## CsO<sub>2</sub> (cesium oxide) [I4/mmm, No. 139], O<sub>i</sub><sup>×</sup>, -2% biaxial (001) strain, 24-atom supercell, Cs-rich conditions
DFT (LDA) results
remark: doubtful: it includes the strain energy of another functional's geometry
defect formation energy: 1.4 eV

## Sn<sub>3</sub>Si<sub>5</sub> (tin silicide) [P-43m, No. 215]
DFT-PBEsol results
energy of formation: 0.1 eV/atom